{"compound": "CdZnTe2 (1 1 0)", "space_group": "I-42d", "method": "DFT-r2SCAN", "ionization energy [eV]": 5.5}
{"compound": "Bi2Sn2Te5", "space_group": "P-3m1", "method": "HSE06+D3", "calculated least direct gap [eV]": 0.48, "density [g/cm³]": 7.59, "energy above competing phases [meV/atom]": 0}
{"compound": "ThCr2Si2", "space_group": "I4/mmm", "method": "DFT-r2SCAN", "bulk modulus [GPa]": 116}
{"compound": "BaPdS2", "space_group": "Cmcm", "method": "DD-r2SCANH with spin-orbit coupling", "excess of the least direct gap over the band gap by DD-r2SCANH [eV]": 0.00}
{"compound": "CaBr4", "space_group": "P-1", "method": "Boltzmann equation in r2SCAN", "share of the lattice thermal conductivity that is tunnelling between modes at 300 K by the Boltzmann equation in r2SCAN [%]": 19.74, "ratio of the best direction's lattice thermal conductivity to the worst's at 300 K by the Boltzmann equation in r2SCAN": 1.97, "lattice thermal conductivity in its worst direction at 300 K by the Boltzmann equation in r2SCAN [W/(m K)]": 0.51, "mean width of the phonons, as a share of their frequency, at 300 K by the Boltzmann equation in r2SCAN [%]": 5.05, "mean lattice thermal conductivity in r2SCAN at 300 K [W/(m K)]": 0.70}
{"compound": "Zr4RhAg", "space_group": "P4/mmm", "method": "DFT-r2SCAN", "formation energy [eV/atom]": -0.3}
{"compound": "BaZrN2", "space_group": "P4/nmm", "method": "r2SCAN+rVV10", "net magnetic moment [μB/atom]": 0.0}
{"compound": "Sr2RuTaO6", "space_group": "C2/m", "method": "DFT-r2SCAN", "volume [Å³/atom]": 13}
{"compound": "ZrTiCo", "space_group": "Pnma", "method": "DFT-r2SCAN", "net magnetic moment [μB/atom]": 0.0}
{"compound": "CaBe2P2", "space_group": "P-3m1", "method": "r2SCAN+rVV10", "density [g/cm³]": 2.50, "energy above competing phases [meV/atom]": -125, "cohesive energy [eV/atom]": 4.29}
{"compound": "Li2AgAl", "space_group": "F-43m", "method": "r2SCAN, from the Fermi surface", "mean plasma frequency [eV]": 7.81}
{"compound": "LaPtBr", "space_group": "P-3m1", "method": "HSE06, with r2SCAN's spin-orbit correction", "calculated band gap in the photodiode [eV]": 1.48}
{"compound": "indium phosphide", "method": "Boltzmann equation in r2SCAN+rVV10", "share of the lattice thermal conductivity that is tunnelling between modes at 300 K by the Boltzmann equation in r2SCAN [%]": 0.40, "ratio of the best direction's lattice thermal conductivity to the worst's at 300 K by the Boltzmann equation in r2SCAN": 1.00, "lattice thermal conductivity in its worst direction at 300 K by the Boltzmann equation in r2SCAN [W/(m K)]": 71.14, "mean width of the phonons, as a share of their frequency, at 300 K by the Boltzmann equation in r2SCAN [%]": 0.28, "mean lattice thermal conductivity at 300 K by the Boltzmann equation in r2SCAN [W/(m K)]": 71.14, "observed": "thermal conductivity = 0.68 W/(cm K), or 68 W/(m K) (300 K, n-type)"}
{"compound": "Sc3In2Se6", "space_group": "C2/m", "method": "r2SCAN+rVV10", "bulk modulus [GPa]": 45}
{"compound": "CuFeCr4Se8", "space_group": "F-43m", "method": "DFT-r2SCAN", "net magnetic moment [μB/atom]": 0.5}
{"compound": "ZrMnFe (3 0 2)", "space_group": "Amm2", "method": "DFT-r2SCAN", "surface energy [J/m2]": 2.2}
{"compound": "LaCuTeS", "space_group": "P2_1/c", "method": "Boltzmann equation in r2SCAN", "share of the lattice thermal conductivity that is tunnelling between modes at 300 K by the Boltzmann equation in r2SCAN [%]": 8.01, "ratio of the best direction's lattice thermal conductivity to the worst's at 300 K by the Boltzmann equation in r2SCAN": 1.61, "lattice thermal conductivity in r2SCAN at 300 K in the worst direction [W/(m K)]": 1.39, "mean width of the phonons, as a share of their frequency, at 300 K by the Boltzmann equation in r2SCAN [%]": 2.31, "mean lattice thermal conductivity at 300 K by the Boltzmann equation in r2SCAN [W/(m K)]": 1.76}
{"compound": "Y2SeS2", "space_group": "Pnma", "method": "DFT-r2SCAN", "formation energy [eV/atom]": -2.3}
{"compound": "PrAgAs2", "space_group": "Pnma", "method": "DFT-r2SCAN", "density [g/cm³]": 7.43, "energy above competing phases [meV/atom]": -14, "states at Fermi level [per eV per atom]": 0.12}
{"compound": "Ba2TaN3", "space_group": "C2/c", "method": "r2SCAN, Reuss's bound at 300 K", "Reuss bulk modulus at 300 K by r2SCAN [GPa]": 62.4}
{"compound": "BaCr2O6", "space_group": "Cmcm", "method": "r2SCANh", "formation energy [eV/atom]": -2.3}
{"compound": "five-layer Aurivillius Sr2Bi4Ti5O18", "space_group": "Aea2", "system": "wavelength: 1064", "method": "crystal optics for second-harmonic generation (r2SCAN+rVV10's bands, shifted to HSE06's gap)", "birefringence at 1064 nm": 0.066, "shortest phase-matched harmonic [nm]": 601}
{"compound": "SrY2O4", "space_group": "Pnma", "system": "(001) surface", "method": "DFT-r2SCAN", "ionization energy [eV]": 5.4}
{"compound": "Li2BaSnTe4", "space_group": "I-42m", "method": "DFT (LDA)", "formation energy [eV/atom]": -0.9}
{"compound": "Ba5Bi3F", "space_group": "I4/mcm", "method": "r2SCAN+rVV10", "volume [Å³/atom]": 39}
{"compound": "beta-gallium nitride", "method": "r2SCAN with the gap of HSE06, with independent particles", "film's extinction coefficient k at 193 nm": 0.44, "film's refractive index n at 193 nm": 2.71}
{"compound": "K2Fe2O(BO3)2", "space_group": "P321", "method": "r2SCAN+U", "largest atomic moment [μB]": 3.71, "magnetisation [T]": 0.00, "lead of parallel spins over the best other order [meV per magnetic atom]": -140}
{"compound": "Zr4AlN2", "space_group": "P6_3/mmc", "method": "DFT-r2SCAN", "remark": "the magnetic order is undecided", "largest atomic moment [μB]": 0.07, "size of the spin polarisation at Fermi level [%]": 30}
{"compound": "Ag2SnTeS2", "space_group": "Cmc2_1", "method": "an optimally tuned hybrid (PBE-based)", "tuned share of exact exchange at short range [%]": 26.6, "spread of the Wannier function that it's tuned on [Å²]": 2.06}
{"compound": "Ho5BeS4", "space_group": "I4/m", "method": "DFT-r2SCAN", "volume [Å³/atom]": 21}
{"compound": "Ba3Zn4", "space_group": "Immm", "method": "DFT-r2SCAN", "bulk modulus [GPa]": 18}
{"compound": "HgGa4Sb4Te", "space_group": "R3m", "method": "r2SCAN+rVV10", "lattice thermal conductivity in its best direction at 300 K by the Boltzmann equation in r2SCAN [W/(m K)]": 4.17}